{"compound": "Rb2NaAuO", "space_group": "P4/mmm", "system": "on the lattice of K2NaAuO", "method": "HSE06 hybrid DFT", "⟨dNN⟩ [Å]": 2.680, "⟨dNN⟩ (Rb site, 2-fold coordination) [Å]": 2.693}